Calculated properties

- cleavage of the Si-Si linkage in the Si cluster model SiH3-SiH3 by H2O in aqueous solution, 1 further explicit water, in pure water, direct path with no adduct: DLPNO-CCSD(T)/CBS//B3LYP-D4 plus ωB97M-V/SMD solvation (remark: this method missed its lab check) ΔG of the reactant complex vs. separated reactants (25 °C) 20.8 kJ mol⁻¹, Gibbs energy of the transition state relative to the separated reactants (Si-O forming, Si-Si breaking and H transfer, 25 °C) 167.2 kJ mol⁻¹, product-complex free energy at 25 °C, referenced to the free reactants -52.6 kJ mol⁻¹
- β-silicon nitride, Ag_Si defect, charge -2, spin 1/2, about Cs symmetry, nucleus: N with 2 Si at 1.66 to 1.67 Å and 1 Ag at 2.04 Å, 2.04 Å from the atom with the most spin: r2SCAN on HSE06 geometries e²Qq/h (¹⁴N) -2.93 MHz, N↑ − N↓ in the atom's Voronoi cell 0.291 electrons
- a Ga vacancy near the interface of HfO2 on GaAs(110), 5.0 Å into the GaAs from interface 2, the lower (110) face of GaAs against HfO2, at a site bonded to 4 As, Fermi level at the VBM of GaAs, against α-Ga: HSE06 (remark: one site in one model; a hybrid's energy for a metal is a doubtful reference; not checked against measurements) formation energy, charge state -2 4.56 eV, formation energy, charge state -3 5.27 eV
- bixbyite In2O3 in Ia-3, Mg on In's site next to a vacancy of In, on the In site with 6 O neighbours at a mean 2.18 Å and the In site with 6 O neighbours at a mean 2.19 Å, net spin 4 μB at charge +2 and 3 μB at charge +1: HSE06 (remark: the same atoms are lower as another defect) generalised configuration coordinate offset ΔQ between the +2 and +1 charge states 2.93 amu^½ Å, largest atom displacement on changing charge state, +2/+1 0.16 angstrom